MoSi2-type Au₂Al / EAM (force field) / V/N 17.4 Å3/atom
monoclinic LaInSe₂ (#4) / DFT-r2SCAN / electron effective mass m* 0.58 m_e
monoclinic SnGe₂Se₆ (#12) / optB88-vdW (remark: doubtful: it includes the strain energy of another functional's geometry) / ΔEf -0.18 eV per atom
rhombohedral Cu₃Co (#166) / DFT-HSE06 / V/N 12.2 Å3/atom